At the level of a mean-field microkinetic model on optB88-vdW//rev-vdW-DF2 (worse than guessing on published processes), the W((CH3)3CN)2(N(CH3)2)2 + O2 + H2 thermal ALD process for W on W(110) (doses: 10 Pa for 2 s then 100 Pa for 10 s then 100 Pa for 10 s, with 5 s purges) (remark: this model missed its lab check; the model has no sink for the precursor's carbon, so any that stays limits growth; saturation is unsure, as dense layers rebuild the surface; no growth of W; that may be false, as this functional puts deposition too far uphill) shows a net W growth per cycle at 400 °C of 0.046 atoms/nm².